Simulation summary

amorphous InGaZnO4 of low density (4.75 g/cm³), O atom (bonded to 3 Ga at 1.87 to 1.96 Å), defect-free, quenched sample 7
functional: r2SCAN with semicore states
remark: such values missed their lab check; a learned potential made the glass
C_Q(¹⁷O): 5.15 MHz

RhCl(PF3)2(ads) → RhCl(PF3)(ads) + PF3(ads) on Cl-covered Rh(111), initial Cl coverage 2.5 atoms nm⁻², 1.57 nm² cell
functional: RPBE//rev-vdW-DF2
remark: no saddle, as the path falls straight to the products
apparent barrier along the proposed path, referenced to the gas-phase reactant: -1.35 eV

gaseous Ti(OtBu), name: (tert-butoxo)titanium
functional: B2GP-PLYP-D3(BJ)//ωB97X-D3(BJ)
remark: not checked against measurements
anion vertical electron detachment energy (VEDE): 0.78 eV

the reaction Ni(CH3N(CH3)CH2C(CH3)O)* → Ni* + CH3N(CH3)CH2C(CH3)O* on Si-terminated NiSi2(111)
functional: optB88-vdW//rev-vdW-DF2
remark: the same calculation in rev-vdW-DF2 missed its lab check; the surface itself rearranges; an earlier saddle may be higher
Ea from the adsorbed reactant: 0.56 eV

Si0.5Ge0.5(100)-(2×1) slab with one H adsorbed on each atom of the surface dimers, reaction Si-H* + SiMe3(NMe2) → Si-SiMe3* + HNMe2 (SiMe3(NMe2) = (dimethylamino)trimethylsilane), 1.22 nm² cell
functional: r2SCAN+rVV10
remark: one random arrangement of the alloy
dTS(H–N) of the bond formed in the reaction: 1.02 Å
Si-Si separation at the saddle point (bond formed in the reaction): 2.58 Å
Si–H separation at the saddle point for the bond that breaks: 2.60 Å
TS imaginary frequency (lower bound): 77 cm^-1

dissociative electron capture by gaseous YBr2 to give YBr⁻ and atomic bromine
functional: PBE0-D3(BJ)//ωB97X-D3(BJ)
remark: not checked against measurements
thermochemical threshold Eth(0 K): 3.65 eV

fcc Cu(111) / ~10 Å melt-quenched Ti2ON / fcc Cu(111) junction, the lowest in energy of 3 small samples, listed from the bottom up, close-packed rows parallel, the two leads aligned
functional: LDA + Landauer transport
remark: the same calculation in r2SCAN missed its lab check on sharp joins of pure metals; a learned potential made the glass; its magnetic state is unsure
spin-up specific resistance: 6.77 fΩ m²
RA_↓: 6.77 fΩ m²

polar o-phase (Pca21) HfO2 (111) film with 5 layers of metal ions and vacuum on both sides, polar axis c, with 3 H2O taken up on each face per 45 Å² cell
functional: LDA on r2SCAN+rVV10 geometries
remark: the same calculation in r2SCAN+rVV10 missed its lab check; includes the effect of the field from its faces' net charge
[E(slab + n H2O) − E(bare slab) − n E(H2O)]/n: -1.725 eV